DFT results

r²SCAN gives an O atom (bonded to 1 In and 3 Ga; to 1 In and 2 Ga without the defect; 3.06 Å from the defect) at an O vacancy (charge +2; the missing O was bonded to 3 Ga; nearest metals Ga at 2.1 Å, Ga at 2.3 Å, Ga at 2.7 Å, Ga at 2.7 Å and Ga at 3.8 Å) in amorphous indium gallium oxide with an atomic In:Ga ratio of 1:5 (remark: not checked against measurements; a learned potential made the glass; without the cell's charged background, about 0.2 eV higher per unit of positive charge; with the core hole its sign may differ) an initial-state ΔBE(O 1s) vs. the O mean in the defect-free film of 1.06 eV and a defect-induced initial-state shift in the O 1s binding energy of the same atom of 1.10 eV.
r²SCAN predicts that an O atom (bonded to 2 In and 2 Zn; 2.84 Å from the defect) at an O vacancy with one H 2.5 Å away (charge -1; as H on metal; the missing O was bonded to 3 In and 1 Zn; the metals nearest to the vacant site are In at 1.6 Å, In at 1.8 Å, Zn at 2.7 Å, In at 2.7 Å and In at 3.3 Å) in a-InGaZnO (In:Ga:Zn = 5:1:3) (remark: not checked against measurements; a learned potential made the glass; metals trap two of the electrons, and in HSE06 such forms are almost never as stable as charge +1; without the cell's charged background, about 0.2 eV higher per unit of positive charge; with the core hole its sign may differ) has an initial-state ΔBE(O 1s) vs. the O mean in the defect-free film of -0.17 eV and a defect-induced initial-state shift in the O 1s binding energy of the same atom of -0.03 eV.
r²SCAN predicts that an O atom (bonded to 1 In and 3 Zn; 2.81 Å from the defect) at an O vacancy holding two H (charge +2; as one H on metal and a hydroxyl; the missing O was bonded to 2 In and 1 Zn; nearest metals Zn at 1.9 Å, In at 2.0 Å, In at 2.0 Å, In at 3.2 Å and Zn at 3.9 Å) in amorphous indium zinc oxide with an atomic In:Zn ratio of 1:2 (remark: not checked against measurements; a learned potential made the glass; without the cell's charged background, about 0.2 eV higher per unit of positive charge; with the core hole its sign may differ) has an initial-state ΔBE(O 1s) vs. the O mean in the defect-free film of 0.09 eV and a defect-induced initial-state shift in the O 1s binding energy of the same atom of 0.15 eV.
r²SCAN gives an O atom (bonded to 3 In; 2.92 Å from the defect) at interstitial H (charge -1; as H on metal; nearest metals Ga at 1.6 Å, In at 2.3 Å, In at 2.9 Å, In at 3.5 Å and In at 3.6 Å) in amorphous In-Ga oxide (In:Ga = 2:1) (remark: not checked against measurements; a learned potential made the glass; usually not the lowest form at this charge; includes a lasting rearrangement of the glass; without the cell's charged background, about 0.2 eV higher per unit of positive charge; with the core hole its sign may differ) an initial-state ΔBE(O 1s) vs. the O mean in the defect-free film of 0.08 eV and a defect-induced initial-state shift in the O 1s binding energy of the same atom of -0.05 eV.
r²SCAN gives an O atom (bonded to 1 In, 1 Ga and 1 Zn; to 2 In, 1 Ga and 1 Zn without the defect; 1.81 Å from the defect) at an O vacancy (charge +2; the missing O was bonded to 1 In, 1 Ga and 1 Zn; nearest metals In at 2.2 Å, Ga at 2.3 Å, Zn at 2.4 Å, Zn at 3.2 Å and Zn at 3.3 Å) in a-InGaZnO (In:Ga:Zn = 1:1:2) (remark: not checked against measurements; a learned potential made the glass; without the cell's charged background, about 0.2 eV higher per unit of positive charge; with the core hole its sign may differ) an initial-state ΔBE(O 1s) vs. the O mean in the defect-free film of -0.19 eV and a defect-induced initial-state shift in the O 1s binding energy of the same atom of 0.52 eV.
r²SCAN gives an O atom (bonded to 1 In and 3 Zn; to 1 In and 2 Zn without the defect; 2.76 Å from the defect) at an O vacancy holding one H (charge +1; as H on metal; the missing O was bonded to 1 In, 1 Ga and 2 Zn; nearest metals Zn at 1.8 Å, Zn at 1.9 Å, In at 2.2 Å, Ga at 2.3 Å and Zn at 3.4 Å) in a-InGaZnO (In:Ga:Zn = 2:1:3) (remark: not checked against measurements; a learned potential made the glass; without the cell's charged background, about 0.2 eV higher per unit of positive charge; with the core hole its sign may differ) an initial-state ΔBE(O 1s) vs. the O mean in the defect-free film of -0.44 eV and a defect-induced initial-state shift in the O 1s binding energy of the same atom of 0.34 eV.
r²SCAN gives an O atom (bonded to 2 In and 1 Ga; 3.16 Å from the defect) at interstitial H (charge -1; as H on metal; nearest metals In at 1.8 Å, In at 2.3 Å, Ga at 2.4 Å, Ga at 2.6 Å and Ga at 2.9 Å) in amorphous indium gallium oxide with an atomic In:Ga ratio of 3:1 (remark: not checked against measurements; a learned potential made the glass; it may ionize in a larger cell; usually not the lowest form at this charge; without the cell's charged background, about 0.2 eV higher per unit of positive charge; with the core hole its sign may differ) an initial-state ΔBE(O 1s) vs. the O mean in the defect-free film of -0.33 eV and a defect-induced initial-state shift in the O 1s binding energy of the same atom of -0.02 eV.
r²SCAN predicts that an O atom (bonded to 4 In; 3.52 Å from the defect) at interstitial H (charge -1; as H on metal; nearest metals Zn at 1.9 Å, In at 1.9 Å, In at 2.1 Å, In at 3.1 Å and In at 3.2 Å) in a-InGaZnO (In:Ga:Zn = 3:1:1) (remark: not checked against measurements; a learned potential made the glass; usually not the lowest form at this charge; includes a lasting rearrangement of the glass; without the cell's charged background, about 0.2 eV higher per unit of positive charge; with the core hole its sign may differ) has an initial-state ΔBE(O 1s) vs. the O mean in the defect-free film of 0.70 eV and a defect-induced initial-state shift in the O 1s binding energy of the same atom of 0.20 eV.